[HSE06+rVV10 on r2SCAN+rVV10 geometries] one Cu atom on free-standing graphene with a six-atom hole (one ring) whose 6 rim atoms each carry one F (remark: the same calculation in r2SCAN+rVV10 missed its lab check): energy of the transition state for crossing the sheet, with the free atom as zero = 0.86 eV, ΔE_TS for passing through the sheet (ref. adatom on pristine sheet) = 1.12 eV
[rev-vdW-DF2 on r2SCAN+rVV10 geometries] W (single atom) / free-standing pristine 1L 1H-WS2 (remark: the same calculation in r2SCAN+rVV10 missed its lab check): energy of the transition state for crossing the sheet, with the free atom as zero = 0.14 eV